Simulation summary

formula & symmetry & method & result \\
\hline
LaCuBi2 & P4/nmm & r2SCAN & net magnetic moment 0.00 μB/atom \\
Ca2Ni6In & I4_1/amd & r2SCAN & volume 14.4 Å³/atom \\